| compound | symmetry | case | functional | calculated band gap [eV] |
|---|---|---|---|---|
| MgHf2C | R3m | (11-20) surface, 6.5 Å film | HSE06 | 0.00 |